Q: What does r²SCAN ΔSCF give for an In atom (neighbours O at 2.10, 2.10, 2.11 and 2.15 Å; H at 1.85 Å; nearest metal Zn at 3.25 Å; 1.85 Å from the defect) at interstitial H (charge -1; as H on metal; nearest metals In at 1.9 Å, In at 2.1 Å, Ga at 3.1 Å, Zn at 3.3 Å and Zn at 3.5 Å) in amorphous InGaZnO4 of low density (5.24 g/cm³) (remark: not checked against measurements; a learned potential made the glass; usually not the lowest form at this charge; without the cell's charged background, about 0.2 eV higher per unit of positive charge)?
A: The core-level In 3d binding-energy shift (relative to its element's mean in the defect-free film) is -0.43 eV.